First-principles data

[PBE] MoVH(010) slab (Cm), d_slab = 7.9 Å: surface energy = 2.6 J m-2
[PET-OMAD-S (machine-learned potential)] W3Ge2Si4(100) slab (C2/m), d_slab = 17.9 Å: surface energy = 2.6 J m-2
[SevenNet-0 (machine-learned potential)] SnCu3(0001) slab (P63/mmc), d_slab = 8.6 Å: surface energy = 0.9 J m-2
[PBE] Al2Ga2Sr(010) slab (Imm2), d_slab = 4.5 Å (remark: doubtful: it includes the strain energy of another functional's geometry): surface energy = 0.8 J m-2